Calculated properties

formula & system & theory & remark & ground-state q$_{Bader}$(O) [e] & QTAIM charge of O in the presence of the core hole, including the hole's charge [e] \\
\hline
α-cristobalite SiO$_{2}$(101) slab with single (Q3) silanols at a coverage of 4.9 nm⁻² & surface O atom (bonded to Si, and to Al of the adsorbate; 0.3 Å below the adsorbate-free surface's top heavy atom) beside the adsorbed product of the step O-AlMe2* + N2O → O-AlMe(OMe)* + N2 (earlier: AlMe3 monomer binds at O-H and loses Me as CH4), coverage 0.61 × 10¹⁴ cm⁻² & r2SCAN on r2SCAN+rVV10 geometries & the product may have lower forms & -1.62 & -0.89 \\